Task: estimate the HSE06+SOC result for Ge/Si0.1875Ge0.8125 on Si(001).
Answer: ΔE_c (second layer relative to the first layer) -0.0937 eV, ΔE_v (first layer relative to the second layer) 0.209 eV, calculated E_g(first layer) 0.455 eV and calculated E_g(second layer) 0.571 eV

Task: estimate the HSE06+SOC result for GaAs/AlAs0.5P0.5 on GaAs(001).
Answer: ΔE_c (second layer relative to the first layer) -0.135 eV, ΔE_v (first layer relative to the second layer) 0.754 eV, calculated E_g(first layer) 1.30 eV and calculated E_g(second layer) 1.92 eV

Task: estimate the HSE06+SOC result for Al0.3125Ga0.6875As0.8125Sb0.1875/GaAs0.4375Sb0.5625 on InP(001).
Answer: ΔE_c (second layer relative to the first layer) -0.0443 eV, ΔE_v (first layer relative to the second layer) -0.338 eV, calculated E_g(first layer) 1.07 eV and calculated E_g(second layer) 0.693 eV

Task: estimate the HSE06+SOC result for GaAs0.375P0.625/GaAs on GaAs(001).
Answer: ΔE_c (second layer relative to the first layer) -0.216 eV, ΔE_v (first layer relative to the second layer) -0.161 eV, calculated E_g(first layer) 1.68 eV and calculated E_g(second layer) 1.30 eV

Q: What does HSE06+SOC give for the Cd0.8125Zn0.1875S/GaAs heterojunction (substrate: GaAs(110)) (remark: this method failed a lab check: barrier for electrons)?
A: The ΔE_c (second layer relative to the first layer) is 0.476 eV.

Q: What does HSE06+SOC give for the Ge/Sn0.0625Ge0.9375 heterojunction (substrate: Sn0.0625Ge0.9375(001))?
A: The ΔE_c (second layer relative to the first layer) is -0.101 eV, the ΔE_v (first layer relative to the second layer) is -0.0224 eV, the calculated E_g(first layer) is 0.606 eV and the calculated E_g(second layer) is 0.482 eV.

Task: estimate the HSE06+SOC result for the InP0.5625As0.4375/InAs heterojunction (substrate: InP0.5625As0.4375(001)).
Answer: ΔE_c (second layer relative to the first layer) -0.264 eV, ΔE_v (first layer relative to the second layer) -0.296 eV, calculated E_g(first layer) 0.876 eV and calculated E_g(second layer) 0.316 eV

Task: estimate the HSE06+SOC result for the Sn0.0625Ge0.9375/Sn0.125Si0.875 heterojunction (substrate: Si0.5Ge0.5(110)).
Answer: ΔE_c (second layer relative to the first layer) -0.173 eV, ΔE_v (first layer relative to the second layer) 0.682 eV, calculated E_g(first layer) 0.263 eV and calculated E_g(second layer) 0.771 eV

Q: What does HSE06+SOC give for the Ge/Ge0.15625Si0.84375 heterojunction (substrate: Ge(110))?
A: The ΔE_c (second layer relative to the first layer) is -0.362 eV, the ΔE_v (first layer relative to the second layer) is 0.476 eV, the calculated E_g(first layer) is 0.716 eV and the calculated E_g(second layer) is 0.830 eV.

Task: estimate the a dielectric-dependent hybrid+SOC result for the β-AlGa0.5In0.5O3/β-AlGaO3 heterojunction (substrate: β-Ga2O3(−201)).
Answer: ΔE_c (second layer relative to the first layer) 0.520 eV, calculated E_g(first layer) 5.13 eV and calculated E_g(second layer) 6.05 eV

Q: What does HSE06+SOC give for the AlSb0.375As0.625/GaSb0.5625As0.4375 heterojunction (substrate: GaSb0.5625As0.4375(001))?
A: The ΔE_c (second layer relative to the first layer) is -0.277 eV, the ΔE_v (first layer relative to the second layer) is -0.541 eV, the calculated E_g(first layer) is 1.49 eV and the calculated E_g(second layer) is 0.675 eV.

Q: What does HSE06+SOC give for the ZnSe/ZnS0.125Se0.75Te0.125 heterojunction (substrate: ZnSe(001))?
A: The ΔE_c (second layer relative to the first layer) is 0.00270 eV, the ΔE_v (first layer relative to the second layer) is -0.218 eV, the calculated E_g(first layer) is 2.32 eV and the calculated E_g(second layer) is 2.11 eV.

Task: estimate the HSE06+SOC result for the Ga0.875Al0.125As/In0.25Ga0.75As0.9375P0.0625 heterojunction (substrate: In0.25Ga0.75As0.9375P0.0625(001)).
Answer: ΔE_c (second layer relative to the first layer) -0.252 eV, ΔE_v (first layer relative to the second layer) 0.000428 eV, calculated E_g(first layer) 1.21 eV and calculated E_g(second layer) 0.955 eV

Task: estimate the HSE06+SOC result for the AlSb0.75As0.25/GaSb heterojunction (substrate: AlAs0.1875Sb0.8125(110)).
Answer: ΔE_c (second layer relative to the first layer) -0.230 eV, ΔE_v (first layer relative to the second layer) -0.611 eV, calculated E_g(first layer) 1.48 eV and calculated E_g(second layer) 0.638 eV

Q: What does HSE06+SOC give for the Al0.125In0.875P/Ga0.875In0.125As heterojunction (substrate: Al0.125In0.875P(110))?
A: The ΔE_c (second layer relative to the first layer) is -0.410 eV, the ΔE_v (first layer relative to the second layer) is -0.585 eV, the calculated E_g(first layer) is 1.66 eV and the calculated E_g(second layer) is 0.670 eV.

Q: What does HSE06+SOC give for the In0.6875Al0.0625Ga0.25As/In0.5Al0.25Ga0.25As0.875Sb0.125 heterojunction (substrate: InP(001))?
A: The ΔE_c (second layer relative to the first layer) is 0.282 eV, the ΔE_v (first layer relative to the second layer) is -0.0483 eV, the calculated E_g(first layer) is 0.578 eV and the calculated E_g(second layer) is 0.812 eV.

Task: estimate the HSE06+SOC result for the Cd0.625Zn0.375Se/Zn0.5625Cd0.4375S0.75Se0.1875Te0.0625 heterojunction (substrate: InP(001)).
Answer: ΔE_c (second layer relative to the first layer) 0.250 eV, ΔE_v (first layer relative to the second layer) 0.0852 eV, calculated E_g(first layer) 1.62 eV and calculated E_g(second layer) 1.95 eV

Task: estimate the HSE06+SOC result for the Mg0.1875Cd0.0625Zn0.75O/Mg0.3125Cd0.0625Zn0.625O heterojunction (substrate: In0.3125Ga0.6875N(0001)).
Answer: ΔE_c (second layer relative to the first layer) 0.181 eV, calculated E_g(first layer) 2.73 eV and calculated E_g(second layer) 2.90 eV

Q: What does HSE06+SOC give for the InSb0.5625As0.4375/Al0.25In0.75Sb heterojunction (substrate: InSb0.5625As0.4375(001)) (remark: a layer has next to no gap)?
A: The ΔE_c (second layer relative to the first layer) is 0.698 eV, the ΔE_v (first layer relative to the second layer) is -0.150 eV, the calculated E_g(first layer) is 0.0143 eV and the calculated E_g(second layer) is 0.562 eV.

Task: estimate the HSE06+SOC result for the Ga0.5625In0.4375As/InP heterojunction (substrate: InP(001)).
Answer: ΔE_c (second layer relative to the first layer) 0.303 eV, ΔE_v (first layer relative to the second layer) 0.454 eV, calculated E_g(first layer) 0.627 eV and calculated E_g(second layer) 1.38 eV

Q: What does HSE06+SOC give for CdSe0.1875Te0.8125/Zn0.0625Cd0.8125Mg0.125Te on CdTe(001)?
A: The ΔE_c (second layer relative to the first layer) is 0.295 eV, the ΔE_v (first layer relative to the second layer) is 0.0233 eV, the calculated E_g(first layer) is 1.13 eV and the calculated E_g(second layer) is 1.45 eV.

Task: estimate the a dielectric-dependent hybrid+SOC result for the Sr0.5Pb0.5Sn0.75Ti0.25O3/PbTi0.25Sn0.75O3 heterojunction (substrate: KNbO3(001)) (remark: this method failed a lab check: barrier for electrons).
Answer: ΔE_c (second layer relative to the first layer) -0.510 eV

Q: What does a dielectric-dependent hybrid+SOC give for the CaHfO3/Ag0.5Na0.5TaO3 heterojunction (substrate: KTaO3(001)) (remark: this method failed a lab check: barrier for electrons)?
A: The ΔE_c (second layer relative to the first layer) is -2.39 eV.

Q: What does HSE06+SOC give for the Ga0.1875Al0.8125N/In0.25Al0.1875Ga0.5625N heterojunction (substrate: GaN(0001))?
A: The ΔE_c (second layer relative to the first layer) is -1.48 eV, the calculated E_g(first layer) is 4.67 eV and the calculated E_g(second layer) is 2.68 eV.

Task: estimate the HSE06+SOC result for the Hg0.25Mg0.75S0.875Te0.125/GaAs0.1875P0.375Sb0.4375 heterojunction (substrate: Ge0.9375Sn0.0625(110)) (remark: this method failed a lab check: barrier for electrons).
Answer: ΔE_c (second layer relative to the first layer) 0.384 eV

Task: estimate the HSE06+SOC result for Si0.65625Ge0.34375/Ge on Si0.65625Ge0.34375(001).
Answer: ΔE_c (second layer relative to the first layer) 0.314 eV, ΔE_v (first layer relative to the second layer) -0.683 eV, calculated E_g(first layer) 1.00 eV and calculated E_g(second layer) 0.633 eV

Q: What does HSE06+SOC give for Si0.8125Ge0.15625Sn0.03125/Si on Si(110)?
A: The ΔE_c (second layer relative to the first layer) is -0.00319 eV, the ΔE_v (first layer relative to the second layer) is 0.312 eV, the calculated E_g(first layer) is 0.814 eV and the calculated E_g(second layer) is 1.12 eV.

Q: What does HSE06+SOC give for the Ga0.25In0.75As/In0.5Ga0.5As0.8125P0.1875 heterojunction (substrate: In0.5Al0.5As(001))?
A: The ΔE_c (second layer relative to the first layer) is 0.239 eV, the ΔE_v (first layer relative to the second layer) is 0.118 eV, the calculated E_g(first layer) is 0.450 eV and the calculated E_g(second layer) is 0.808 eV.

Q: What does HSE06+SOC give for AlAs0.625P0.375/GaP on GaP(001)?
A: The ΔE_c (second layer relative to the first layer) is 0.552 eV, the ΔE_v (first layer relative to the second layer) is -0.108 eV, the calculated E_g(first layer) is 1.77 eV and the calculated E_g(second layer) is 2.22 eV.

Task: estimate the a dielectric-dependent hybrid+SOC result for β-Al0.5Ga1.5O3/β-Al1.5Ga0.5O3 on β-Al0.5Ga1.5O3(010).
Answer: ΔE_c (second layer relative to the first layer) 1.01 eV, calculated E_g(first layer) 5.58 eV and calculated E_g(second layer) 6.78 eV

Q: What does HSE06+SOC give for the Ge0.875Si0.125/In0.0625Al0.0625Ga0.875As heterojunction (substrate: GaAs(110)) (remark: this method failed a lab check: barrier for electrons)?
A: The ΔE_c (second layer relative to the first layer) is -0.000649 eV.

Task: estimate the HSE06+SOC result for the In0.9375Al0.0625As0.9375Sb0.0625/In0.5625Al0.3125Ga0.125As0.875Sb0.125 heterojunction (substrate: GaSb(001)).
Answer: ΔE_c (second layer relative to the first layer) 0.320 eV, ΔE_v (first layer relative to the second layer) -0.00230 eV, calculated E_g(first layer) 0.298 eV and calculated E_g(second layer) 0.616 eV